Computed values

At the HSE06+D3 level, InSbS₃ in P2₁/m shows a HSE06 differential Raman cross section per unit volume of the most intense peak above 50 cm⁻¹ of 4029.0 10⁻⁹ per cm and steradian, a HSE06 Raman efficiency summed over all non-longitudinal modes above 50 cm⁻¹ of 23006.3 10⁻⁹ per cm and steradian, a HSE06 area fraction of the strongest peak in the Raman spectrum of 18 % and a maximum phonon frequency ω_max at Γ (HSE06, no NAC) of 345 cm⁻¹.
At the HSE06+D3 level, ScSiTe₃ in R-3 shows a HSE06 differential Raman cross section per unit volume of the most intense peak above 50 cm⁻¹ of 6212.8 10⁻⁹ per cm and steradian, a HSE06 Raman efficiency summed over all non-longitudinal modes above 50 cm⁻¹ of 16761.7 10⁻⁹ per cm and steradian, a HSE06 area fraction of the strongest peak in the Raman spectrum of 37 % and a maximum phonon frequency ω_max at Γ (HSE06, no NAC) of 535 cm⁻¹.